crystal; symmetry; functional; remark; result
Hf2Hg2B3; P-3m1; r²SCAN+rVV10; -; volume per atom 13.9 Å³/atom
AlIrPdSiTe2; P21/c; r²SCAN+rVV10; -; calculated minimum vertical gap between the valence and conduction bands 0.67 eV
Ag2TiNb2O6F4; Pc; r2SCAN; -; "mass per unit volume 5.43 g/cm3; decomposition energy (negative if stable) 106 meV atom⁻¹; cohesive energy 5.45 eV per atom"
NdAgCl4; P-1; HSE06; 4f levels left out; calculated electronic band gap 4.79 eV